According to r2SCAN with HSE06 band edges, vanadium at the aluminum position in ordered Ga₀.₂₅Al₀.₇₅P (P4̄3m, cubic) (ordered alloy, chemical potentials referenced to the elemental phases) (remark: not checked against measurements) has an E_form (E_F at midgap) of 1.19 eV and a favored charge state for the Fermi level at the gap center of 0.00 e.
At the rev-vdW-DF2 with HSE06 band edges level, scandium at the yttrium position in YAl₃N₄ (Cm, monoclinic) (ordered alloy, chemical potentials referenced to the elemental phases) (remark: not checked against measurements) shows an E_form (E_F at midgap) of -1.36 eV and a favored charge state for the Fermi level at the gap center of 0.00 e.